Simulation summary

We ran r2SCAN+rVV10 on Pm-3m CoGa(110) on Cmcm ZrSi2(010) and found that its work of separation W_sep is 3.48 J/m², its d_min (film–substrate) is 2.20 Å and its contact potential across the interface is -0.39 eV.

When P4/mmm TiAlN2(001) [rock salt (100)] on C2/m BiS2(10-1) is calculated with r2SCAN+rVV10 (remark: this method failed a lab check: work of separation), the work of separation W_sep is 1.78 J/m².